{"compound": "Be3GePN5", "space_group": "C2, no. 5", "system": "(11-3) surface", "method": "DFT-r2SCAN", "remark": "may be polar", "specific surface energy [J m⁻²]": 2.73}
{"compound": "TiNb7N12", "space_group": "Pm, no. 6", "system": "compare: mixture", "method": "DFT-PBEsol", "DFT energy gap at the PBEsol level [eV]": 0.00}
{"compound": "Ni2RuRe3O11F", "space_group": "Pmma, no. 51", "method": "DFT-r2SCAN", "V/N [A^3/atom]": 10.7}
{"compound": "Mg15PdHf16N32", "space_group": "I-4m2, no. 119", "system": "(101) surface", "method": "DFT-r2SCAN", "specific surface energy [J m⁻²]": 1.65}
{"compound": "LiAlTi2O6", "space_group": "R3", "system": "(01-15) surface", "method": "DFT-r2SCAN", "specific surface energy [J m⁻²]": 1.37}
{"compound": "Be2NiMnAl2O8", "space_group": "P2_1/c, no. 14", "method": "r2SCAN+U", "V/N [A^3/atom]": 8.5}
{"compound": "UCo2B2", "space_group": "I4/mmm, no. 139", "system": "(112) surface", "method": "DFT-r2SCAN", "WF [eV]": 3.61}
{"compound": "WP6O9", "space_group": "P6_3/mmc, no. 194", "method": "DFT-r2SCAN", "ΔEf [eV atom⁻¹]": -1.68}
{"compound": "Sb2Se3 (antimony selenide)", "space_group": "P-3c1, no. 165", "method": "r2SCAN+D4", "ΔEf [eV atom⁻¹]": -0.26, "measured": "Sb2Se3 (Pnma): formation enthalpy -128.7 kJ/mol (298.15 K, weighted average of two determinations, calorimetry)"}
{"compound": "spinel nickel cobalt sulfide", "method": "DFT-r2SCAN", "density ρ [g/cm3]": 5.04, "energy above the lowest-energy combination of other phases [meV/atom]": -2, "cohesive energy [eV atom⁻¹]": 4.24, "total density of states (TDOS) at EF [per eV per atom]": 0.42}
{"compound": "Ti17O32", "space_group": "Imm2, no. 44", "method": "DFT-r2SCAN", "density ρ [g/cm3]": 3.97, "energy above the lowest-energy combination of other phases [meV/atom]": 17, "cohesive energy [eV atom⁻¹]": 6.76, "total density of states (TDOS) at EF [per eV per atom]": 0.13}
{"compound": "Ca4Rh7As6", "space_group": "Im-3m, no. 229", "system": "neutral missing Ca atom (VCa), Ca-rich limit", "method": "DFT-r2SCAN", "E_f [eV]": 3.30}